## Ta2N [P-31m]
AM05 results
DOS near EF (about ±0.2 eV): 0.357 states/eV per atom